Calculations on electrons in pyrochlore La2Hf2O7 (Fd-3m) with HSE06+SOC yield a thermopower at 300 K for a doping level of 1e+18 cm⁻³ of -656 uV/K, a thermopower at 300 K for a doping level of 1e+19 cm⁻³ of -462 uV/K, a thermopower at 300 K for a doping level of 1e+20 cm⁻³ of -288 uV/K and a thermopower at 300 K for a doping level of 1e+21 cm⁻³ of -147 uV/K.
With r2SCAN+rVV10, we obtain for BiHgTeI (P3m1) a Hg quadrupolar coupling magnitude of 41.6 MHz and a highest Hg NQR frequency of 20.8 MHz.
Calculations on a NbAs(001)/TiSi2(001) (Fddd) junction with r2SCAN+rVV10 (remark: the work of separation and contact potential missed their lab checks) yield an interface separation energy of 2.45 J m-2 and a CPD of 0.80 eV.
With r²SCAN, we obtain for ZrFeZn4 (F-43m) a T_CW of -468 K.
Calculations on Hf6MnCo5 (Cmmm) with r2SCAN+SOC yield a MAE/V of 0.76 MJ/m³, an E_MAE of 0.18 meV per magnetic atom, an anisotropy field B_a of 7.3 T, a hardness parameter κ of 3.73 and a theoretical (BH)_max of 14 kJ/m³.
With r2SCAN with HSE06 band edges, we obtain for substitutional Mn on the Ge site (Mn(Ge)) in chalcopyrite CdGeP2 a (+1/0) charge transition level above the VBM of 0.24 eV and a (+1/0) charge transition level below the CBM of 1.43 eV.
Calculations on substitutional S on the O site (S(O)) in sinoite (Si2ON2) (optimal growth conditions for forming the defect) with r2SCAN with HSE06 band edges yield a defect formation energy at mid-gap of 0.62 eV.
Calculations on the 197Au Mössbauer parameters of LaMgAu2Al2 (P-3m1) with r²SCAN yield a ΔE_Q(Au) of 1.46 mm/s, an electric field gradient (EFG) V_zz at gold nuclei of 13.7 ×10²¹ V/m² and an EFG asymmetry parameter η at the Au site of 0.00.